Computed values

crystal & symmetry & system & functional & remark & result \\
\hline
surface reaction SiF3N(CH3)2_ads → SiF2N(CH3)2_ads + F_ads on CoSi(100), Co/Si termination & - & - & optB88-vdW//rev-vdW-DF2 & not checked against measurements & reaction energy (each species adsorbed separately) -0.68 eV \\
C & Fd-3m & Frank partial of vacancy type, Burgers vector 1/3⟨111⟩, line along ⟨110⟩, fault plane (111), core structure: 5/7 ring, with every atom fourfold, dipole array with cores 11 Å apart & HSE06 on r²SCAN geometries & not checked against measurements & line energy (core, elastic and stacking fault parts) 3.941 eV/Å \\
amorphous SiO2 with 4.1 OH per nm² & - & reaction O-H* + RuCp2 → O-Ru(C5H5)* + CpH (RuCp2 = bis(cyclopentadienyl)ruthenium) at a full inhibitor layer of bis(dimethylamino)dimethylsilane (bound by SiMe2(NMe2)2 + H* → SiC4H12N* + C2H7N; 2.1 per nm²), 1.45 nm² cell & ωB97M-V//r²SCAN+rVV10 & not checked against measurements; one patch of a glass that a learned potential made; the separated products may be too high; the slab has a lower form & reaction energy (from the separated reactants to the separated products) 2.23 eV \\
cyclic adsorbate cyclo[CH(O)CH2CH2CHCHCH2CH2CH] on a Rh(111) slab & - & - & rev-vdW-DF2 & - & shortest bond from adsorbate O to surface Rh 2.10 Å; shortest bond from adsorbate C to surface Rh 2.10 Å; O-C bond length within the adsorbate 1.44 Å; longest C-C bond length within the adsorbate 1.54 Å \\
polar orthorhombic (Pca21) HfO2 with Ce on 6.25% of the cation sites & - & film constrained in plane to the (001) net of the polar phase, biaxially strained by 0%, own lowest-energy orientation, alloy modeled by one Hf30Ce2O64 SQS & r2SCAN meta-GGA & not checked against measurements & shortest edge of the pseudocubic cell 5.058 Å; middle edge of the pseudocubic cell 5.089 Å; longest edge of the pseudocubic cell 5.268 Å \\
gaseous iPrNH2 & - & name: isopropylamine & CCSD(T)//ωB97X-D3(BJ) & - & vertical ionization energy 9.49 eV; adiabatic ionization energy 8.75 eV \\
unsupported 8-cation-layer Hf0.5Zr0.5O2 (-101) slab cleaved from the monoclinic P21/c phase & - & 3 NH3 adsorbed on each side of the slab per 35 Å² cell, alternating Hf and Zr cation planes & LDA on r²SCAN+rVV10 geometries & not checked against measurements & surface energy (mean of both faces, relative to the crystal and free NH3 at 0 K) 0.01 J/m²; energy relative to the bulk monoclinic (P21/c) phase and free NH3 at 0 K 4.2 meV per cation; energy change from the bare film (per NH3 taken up, negative if favorable) -1.139 eV \\
cubic indium monophosphide & F-43m, cubic & native P interstitial, charge +2, spin 1/2, about C3v symmetry, nucleus: In with 4 P at 2.54 to 2.63 Å, 3.42 Å from the atom with the most spin, mean of 3 alike & DD-PBE0 on HSE06 geometries & this charge is never the stable one & net spin on the atom (in its Voronoi cell) 0.017 electrons \\
tetragonal P42/nmc phase of Hf0.5Zr0.5O2 with Y (6.25% of cation sites) and Ti (3.12% of cation sites), charge-balanced by vacancies on 1.56% of the O sublattice & - & 0 GPa, Zr15Hf14Y2TiO63 quasirandom supercell, single configuration & HSE06 hybrid DFT & not checked against measurements & calculated band gap (counting any defect levels) 5.43 eV \\
a shorted capacitor of tetragonal (P4mm) BaTiO3 (001) between Ir(001) electrodes & - & 17 cation planes thick, ending in BaO, fcc Ir strained to fit the film, abrupt single-domain model & r²SCAN+rVV10 & not checked against measurements; carriers spilled into the film in r2SCAN+rVV10, so barriers and fields reflect a pinned band edge, not the interface & out-of-plane zero-field polarization of the structure in the film's middle 42.2 μC/cm²; electric displacement field in the film's middle 43.9 μC/cm² \\
H_i in a-In-Ga-Zn-O (In:Ga:Zn = 2:3:1) & - & 174-atom cell, configuration 2, Fermi energy at the conduction band edge, ½H2 reference & HSE06 hybrid DFT & a learned potential made the glass; not checked against measurements & formation energy at the most stable site (charge +1) -1.36 eV; formation energy at the most stable site (charge -1, counting only the hydride at -1) 0.38 eV \\
niobium(IV) carbide & Fm-3m, cubic & cleavage along the (100) plane, both surfaces Nb–C terminated, initial interplanar distance 2.24 Å at the cleavage plane & r2SCAN meta-GGA & not checked against measurements & relaxed work of separation (both faces together, in the 1×1 cell) 3.05 J/m²; rigid work of separation (both faces together, unrelaxed) 3.86 J/m²; peak traction (in rigid separation) 32.2 GPa; opening at the peak traction 0.4 Å; rigid work of separation per broken bond 1.21 eV \\
complexation reaction [Ga(H2O)6]³⁺ + C3H2O4²⁻ = [Ga(C3H2O4)(H2O)4]⁺ + 2 H2O in water & - & ligand, in any protonation state: malonate & ωB97M-V/SMD//B3LYP-D4 with 12 explicit outer waters & this method missed its lab check; the method's mean absolute error on like measurements is 1.8 log units & log10 of the binding constant at 25 °C 10.8; standard Gibbs energy of reaction at 25 °C -61.6 kJ/mol \\
[Ir(OH)2(H2O)4]²⁺ dissolved in water & - & six-coordinate octahedral, total spin 1/2 & ωB97M-V/SMD//B3LYP-D4 with no outer waters & - & lowest Wiberg bond order from Ir to hydroxide 0.81; highest Wiberg bond order from Ir to hydroxide 0.82; lowest Wiberg bond order from Ir to water 0.31; highest Wiberg bond order from Ir to water 0.39 \\
gaseous IrH2 & - & name: iridium dihydride & CCSD(T)//ωB97X-D3(BJ) & not checked against measurements & vertical ionization energy 8.83 eV; adiabatic ionization energy 8.78 eV; vertical electron affinity 1.06 eV \\
Cu–Cu pair (neutral atoms, isolated) & - & lowest potential curve found, separated-atom asymptote set to zero & scalar-relativistic MP2 & not checked against measurements & interaction energy (0.9 Å apart) 147.4 eV; interaction energy (1 Å apart) 89.59 eV; interaction energy (1.1 Å apart) 55.31 eV; interaction energy (1.4 Å apart) 11.28 eV; interaction energy (1.5 Å apart) 5.987 eV; interaction energy (1.6 Å apart) 2.653 eV \\